Computed values

We ran r2SCAN+D3(BJ)-ATM on F3HgNa (space group R3c, no. 161) (remark: doubtful) and found that its direction-averaged hole mass mh (harmonic mean) is 3.011 m0. When BeHgS2 (space group Pmn2_1, no. 31) is calculated with r2SCAN meta-GGA, the direction-averaged hole mass mh (harmonic mean) is 0.953 m0. When Sr2Ag4Te3S (space group Amm2) is calculated with DFT (PBEsol) (remark: doubtful: it relaxed to a cell whose proportions differ from the given one's by over 8%), the direction-averaged hole mass mh (harmonic mean) is 0.473 m0, the highest Gamma-point phonon wavenumber of the calculated cell is 192.4 1/cm and the enthalpy of mixing ΔH_mix from the I4/mmm end members SrAg2Te2 and SrAg2S2 is 22.68 meV/atom. We ran rev-vdW-DF2 on a two-dimensional (2D) nanosheet of S4Se2Sn3 (space group P-1, no. 2) (1 monolayer) and found that its direction-averaged hole mass mh (harmonic mean) is 0.461 m0. We ran r2SCAN meta-GGA on ordered Bi2Mo0.5W0.5O6 (space group Cm, no. 8) (remark: doubtful) and found that its direction-averaged hole mass mh (harmonic mean) is 2.061 m0. We ran r2SCAN meta-GGA on SrMnF6 (space group R-3m) and found that its direction-averaged hole mass mh (harmonic mean) is 4.260 m0, its max. atomic spin moment ms is 2.565 μ_B and its orbital moment of the most magnetic element is -0.017 μ_B. When Ag2TeI6 (space group R-3) is calculated with TASK (remark: doubtful), the direction-averaged hole mass mh (harmonic mean) is 1.012 m0. When ordered ZrIBr0.25Cl0.75 (space group P1, no. 1) is calculated with DFT-LDA (remark: doubtful: the gap is so narrow that the bands may be inverted), the direction-averaged hole mass mh (harmonic mean) is 0.932 m0. We ran TASK on CdPb2Se2Te (space group P-3m1, no. 164) and found that its direction-averaged hole mass mh (harmonic mean) is 0.457 m0. We ran BLYP+D3 on AlPS4 (space group C2/m, no. 12) and found that its direction-averaged hole mass mh (harmonic mean) is 1.152 m0. We ran r2SCAN meta-GGA on Ba4BrSbTe2 (space group I4/mmm, no. 139) and found that its direction-averaged hole mass mh (harmonic mean) is 0.424 m0. We ran r2SCAN meta-GGA on Ga2Al2NP3 (space group Cm) and found that its direction-averaged hole mass mh (harmonic mean) is 0.290 m0.